Calculations on AlGe3Ni4Y2 [P-4m2] with r2SCAN meta-GGA yield an average Bader volume of Y of 14.9 Å3, an average Bader volume of Ni of 16.2 Å3, an average Bader volume of Al of 8.2 Å3 and an average Bader volume of Ge of 18.2 Å3. Calculations on CuMoTiZr [F-43m] with r2SCAN meta-GGA yield an average Bader volume of Zr of 14.4 Å3, an average Bader volume of Ti of 11.2 Å3, an average Bader volume of Mo of 23.1 Å3 and an average Bader volume of Cu of 16.9 Å3. With r2SCAN meta-GGA, we obtain for Al2CaGa [Pnma] an average Bader volume of Ca of 15.1 Å3, an average Bader volume of Ga of 34.7 Å3 and an average Bader volume of Al of 18.7 Å3. With r2SCAN meta-GGA, we obtain for HfRhSn [P-62m] an average Bader volume of Hf of 14.4 Å3, an average Bader volume of Rh of 21.5 Å3 and an average Bader volume of Sn of 20.2 Å3. With r2SCAN meta-GGA, we obtain for Y5TeS4 [C2/m] an average Bader volume of Y of 15.8 Å3, an average Bader volume of Te of 36.8 Å3 and an average Bader volume of S of 27.7 Å3. Calculations on BaAg4In6 [P-6m2] with r2SCAN meta-GGA yield an average Bader volume of Ba of 28.9 Å3, an average Bader volume of Ag of 22.4 Å3 and an average Bader volume of In of 24.1 Å3. Calculations on Cl4RbTlV [I4mm] with r²SCAN+U+rVV10 yield an average Bader volume of Rb of 27.5 Å3, an average Bader volume of Tl of 32.1 Å3, an average Bader volume of V of 11.0 Å3 and an average Bader volume of Cl of 29.9 Å3. With r²SCAN+U, we obtain for Ca2NbO6V [P21/c] an average Bader volume of Ca of 11.4 Å3, an average Bader volume of Nb of 8.8 Å3, an average Bader volume of V of 7.7 Å3 and an average Bader volume of O of 12.8 Å3. Calculations on C18H20N2Se2 [P-1] with r²SCAN+rVV10 yield an average Bader volume of C of 10.3 Å3, an average Bader volume of H of 6.6 Å3, an average Bader volume of N of 14.8 Å3 and an average Bader volume of Se of 26.9 Å3. Calculations on HfIn6Sc [P4/mmm] with r2SCAN meta-GGA yield an average Bader volume of Sc of 13.2 Å3, an average Bader volume of Hf of 18.4 Å3 and an average Bader volume of In of 24.6 Å3. Calculations on CdMn3Br8 [R-3m] with r²SCAN+U+rVV10 yield an average Bader volume of Cd of 16.6 Å3, an average Bader volume of Mn of 12.2 Å3 and an average Bader volume of Br of 34.4 Å3. With r2SCAN meta-GGA, we obtain for CeS8Th3 [I4/mmm] an average Bader volume of Ce of 18.5 Å3, an average Bader volume of Th of 20.2 Å3 and an average Bader volume of S of 26.9 Å3.